DFT results

When V_Te^{0} (site 2 of 6) in BiSb3Te6 (P1, No. 1) (30-atom cell, μi = μi(pure element)) is calculated with r²SCAN+D3(BJ), the formation enthalpy is 1.60 eV.

We ran PBEsol on N2VZr (P-3m1, No. 164) (at a (0001) biaxial strain of -4.5%, indices referred to the ordered structure's axes) and found that its electronic density of states near the Fermi level (within about 0.4 eV) is 0.530 states/eV per atom.

When V_Fe^{0} in FeO3Sb (R3c, No. 161) (supercell of 30 atoms) is calculated with PBEsol, the mean radial shift ⟨Δr⟩ of the defect's first neighbours (negative if inward) is 0.284 Å and the largest host-atom relaxation distance is 0.687 Å.

When Al2Ga5InSe8 (P3m1, No. 156) is calculated with PBE (remark: doubtful: it includes the strain energy of another functional's geometry), the E_form is -0.59 eV/atom.

When Se_Sb^{0} (6-fold site) in antimony selenide (Sb2Se3) (Pnma, No. 62) (40-atom cell, Se-rich growth conditions) is calculated with PBE+D3(BJ), the formation enthalpy is 0.79 eV.

We ran r2SCAN on CNbV (P3m1, No. 156) (remark: doubtful: the average over energy may be far from the value at the Fermi level itself, and can even change the other way) and found that its electronic density of states near the Fermi level (within about 0.4 eV) is 0.506 states/eV per atom.

When the (001) surface of NiH (Fm-3m) (5.6 Å film) is calculated with PBEsol (remark: doubtful), the electronic density of states near the Fermi level (within about 0.2 eV) is 0.592 states/eV per atom.

We ran PBE on a (110)-oriented slab of HgSnTi2 (film thickness ca. 7 Å, Miller indices {101} in the underlying tetragonal lattice, Pb substitution at the outermost Hg positions) and found that its theoretical Eg is 0.00 eV.

When BaSr2Co3O6 (C2) is calculated with rigid-ion Morse (force field), the mean atomic volume is 16.1 Å³ per atom.

When a neutral Si vacancy (site 2 of 8) in Ge3Si4 (P1) (28-atom cell, Si-rich) is calculated with r2SCAN, the formation enthalpy is 3.06 eV.

When a (110)-oriented surface of AlCuIn (F-43m, No. 216) (slab thickness = 8.6 Å) is calculated with PBE (remark: doubtful), the electronic density of states near the Fermi level (within about 0.2 eV) is 0.501 states/eV per atom.

We ran LDA on a (110)-oriented surface of CNZr2 (P4/mmm, No. 123) (slab thickness = 4.6 Å) (remark: doubtful: it includes the strain energy of another functional's geometry) and found that its surface energy is 2.02 J/m2.

When Yb4SO3 (Pm-3m) is calculated with HSE06 (remark: 4f levels left out), the theoretical Eg is 3.95 eV.

When As3Ga4Sb (P-43m, No. 215) is calculated with PBE, the a is 5.883 Å.

We ran revPBE on the (10-10) surface of TiS (P63/mmc) (11.3 Å film) and found that its electronic density of states near the Fermi level (within about 0.2 eV) is 0.874 states/eV per atom.

We ran PET-OMat-S (machine-learned potential) on NiSi4Ti (R-3m, No. 166) and found that its lowest Γ-point phonon frequency excluding acoustic modes (imaginary reported as negative) is 158.5 cm-1.